DFT results

TaNbAl6 (P4/mmm) by revPBE -> density of states within about 0.4 eV of the Fermi level 0.156 states/eV per atom
NiSi (nickel monosilicide) (#59) by LDA (VWN) -> density of states within about 0.4 eV of the Fermi level 0.273 states/eV per atom
ordered Sn0.125Si0.375Ge0.5 (#160), neutral vacancy on the tin sublattice, 32-atom host supercell by revTPSS (remark: doubtful) -> density of states within about 0.4 eV of the Fermi level 0.203 states/eV per atom
Zr3Co2Ni2Si5 (Pmm2), Mn substituting for Co (next to 6 Si and 2 Zr), 25% Mn by PBE -> density of states within about 0.4 eV of the Fermi level 0.389 states/eV per atom
ordered Ta0.5Nb0.5C (#5) by PBEsol -> density of states within about 0.4 eV of the Fermi level 0.590 states/eV per atom
TiCu (#187), neutral vacancy on the copper sublattice, 36-atom host supercell by PBE -> density of states within about 0.4 eV of the Fermi level 1.026 states/eV per atom
Fe7Mo6 (#166), molybdenum-site vanadium (15-fold site), x_V = 16.7% by PBE -> density of states within about 0.4 eV of the Fermi level 1.142 states/eV per atom, spin polarisation near the Fermi level -5.96 %, net spin moment of the cell 6.054 μB, largest spin moment on one atom 1.073 μB
NiAs-type ScTe (P63/mmc), Y substituting for Sc, under +1% of biaxial strain in the (0001) plane, 1 in 18 by PBEsol -> density of states within about 0.4 eV of the Fermi level 0.748 states/eV per atom